First-principles data

| compound | system | method | remark | segregation energy from a substitutional site in bulk CoSi (negative if bound) (most stable site) [eV] |
|---|---|---|---|---|
| substitutional Al on Co sites at the CoSi(001)/TiN(111) interface (B20 CoSi, Ti-terminated TiN) | one impurity atom per 1.15 nm², near-coincidence match of 6:15 surface cells, in-plane rotation 0°, misfit accommodated by straining TiN 1.5% and -2.4% | PBEsol | not checked against measurements; an idealized interface, with no sites tried inside the TiN; the interface was relaxed in a higher electronic state | -1.35 |
| Si substituting for Co at the coincidence interface of B20 CoSi(001) with Ru(0001) | one antisite atom per 0.96 nm², matched at 5:15 surface cells, rotated by 11.6°, Ru strained by 2.5% and -1.4% | RPBE | not checked against measurements; an idealized interface, with no sites tried inside the Ru; the interface was relaxed in a higher electronic state | -2.31 |